Simulation summary

Within BEEF-vdW, LaLiP in No. 194 is found to have a formation energy of -1.05 eV per atom. ⅔ F + ⅓ P on Ge(111) at −2% strain was studied in LDA, where its grafting energy equals 0.0554 eV per site, its ionisation potential equals 6.27 eV and its electron affinity equals 6.27 eV.